Computed values

Al3PAsSb (space group P3m1), Te_Sb, under +2.4% of biaxial strain in the (0001) plane (on the ordered crystal's own axes), 1 in 4
functional: PBEsol
remark: doubtful
ΔE_sub: -0.03 eV

W2Cr2CN3 (space group P-6m2), B_C, 1 in 4
functional: PET-OMAD-S (machine-learned potential)
ΔE_sub: -0.11 eV

Ga7PAs5Sb (space group P1), Si substituting for Ga (site 3 of 7), 1 in 14
functional: PBEsol
remark: doubtful
ΔE_sub: 1.12 eV

YInAl4N6 (space group Cm), Sc_Al (site 1 of 2), 1 in 12
functional: PBEsol
ΔE_sub: -0.04 eV

BaMg5Au2 (space group Immm), Ca_Mg (2-fold site), 1 in 20
functional: optPBE-vdW
ΔE_sub: 0.04 eV

Sn3Si13 (space group Pm), Bi_Sn (site 2 of 3), 1 in 6
functional: r2SCAN-L
remark: doubtful: it includes the strain energy of another functional's geometry
ΔE_sub: 1.06 eV

alpha-Ti3C2Si, Al_Ti (6-fold site), 1 in 24
functional: HSE06
ΔE_sub: 3.09 eV

GeAs2Te4 (space group R-3m), Re_Te (3-fold site), 1 in 16
functional: LDA
remark: doubtful: it includes the strain energy of another functional's geometry
ΔE_sub: 1.73 eV

PtAl5 (space group I4/mcm), Au_Pt, 1 in 4
functional: MACE-MPA-0 (machine-learned potential)
ΔE_sub: 2.11 eV

4Hb-TaSe2, Bi_Ta (site 1 of 2), 1 in 16
functional: PET-OMAD-S (machine-learned potential)
remark: doubtful: it includes the strain energy of another functional's geometry
ΔE_sub: 3.73 eV

alpha-WC, Zr_W, 1 in 18
functional: MACE-MPA-0 (machine-learned potential)
ΔE_sub: 0.37 eV

Zn4Se3Te (space group Amm2), Bi_Te, 1 in 4
functional: PET-OMAD-S (machine-learned potential)
ΔE_sub: 1.98 eV

YMnPt6 (space group P4/mmm), Pd substituting for Pt (next to 8 Pt and 4 Y), 1 in 24
functional: BEEF-vdW
remark: doubtful: it includes the strain energy of another functional's geometry
ΔE_sub: 0.13 eV

Sr2PtPd3Ga4 (space group P-4m2), Si_Ga (site 1 of 3), 1 in 16
functional: HSE06
ΔE_sub: 0.19 eV

CdHg4Se3Te2 (space group C2), Cl substituting for Se (site 1 of 3), 1 in 9
functional: BEEF-vdW
remark: doubtful: it includes the strain energy of another functional's geometry
ΔE_sub: -0.48 eV

Ti3TaRu2 (space group P4/mmm), Mo_Ta, 1 in 4
functional: r²SCAN
ΔE_sub: 0.06 eV

NbO-type MoN, F_N, 1 in 12
functional: r2SCAN+rVV10
ΔE_sub: -2.42 eV

TiTaAl2 (space group P4/mmm), Zn_Al, 1 in 16
functional: r²SCAN
ΔE_sub: 0.53 eV

Sr2Ag3Zn4Sn (space group C222), Ga_Zn (site 1 of 3), 1 in 12
functional: r²SCAN
ΔE_sub: -0.24 eV

Y4GaAsS2 (space group P2/m), P substituting for S (site 2 of 2), 1 in 8
functional: r2SCAN+D3(BJ)-ATM
ΔE_sub: 1.17 eV

InGa3PAs3 (space group Pmm2), Si_Ga (next to 3 As and 1 P), 1 in 12
functional: r2SCAN+SOC
remark: doubtful
ΔE_sub: 1.75 eV

GeSi13 (space group Cm), P substituting for Si (site 7 of 7), 1 in 65
functional: r2SCAN+rVV10
ΔE_sub: 0.32 eV

Ta3N5 (space group Cmcm), Re_Ta (site 2 of 2), 1 in 18
functional: optB86b-vdW
remark: doubtful: it includes the strain energy of another functional's geometry
ΔE_sub: 4.55 eV

ZnN4H8Cl2 (space group C2/m), S_Cl, 1 in 6
functional: r2SCAN+D4
ΔE_sub: 3.10 eV